First-principles data

| Formula | System | Functional | Remark | Interatomic distance between bonded Al and C atoms [Å] | Closest Al–O contact distance to the surface [Å] | Length of the longest bond from aluminum to surface oxygen [Å] | z coordinate relative to the highest non-hydrogen atom of the slab without adsorbate [Å] |
|---|---|---|---|---|---|---|---|
| am-Al₂O₃ with a surface OH concentration of 7.2 per nm² | Al atom (in C2H6Al; bonded to 2 C, and to 2 O of the surface) of the adsorbed product of the step O-H* + AlMe3 → O-AlMe2* + CH4, surface coverage 0.90 nm⁻² | r²SCAN+rVV10 | one small patch, and a learned potential made the glass; the surface is metastable, as it has a lower form; the product may have lower forms | 1.96 | 1.81 | 1.84 | -0.4 |
| OCH₃-terminated α-cristobalite SiO₂(101) (4.9 OCH₃/nm²) | Al atom (in C2H6Al; bonded to 2 C, and to 2 O of the surface) of reacted AlMe3 (split into C2H6Al (on O) and C2H6 (with CH3 from the slab, with no bond to the surface)), surface coverage 0.61 nm⁻² | r²SCAN+rVV10 | other products may be lower | 1.96 | 1.75 | 2.04 | 0.0 |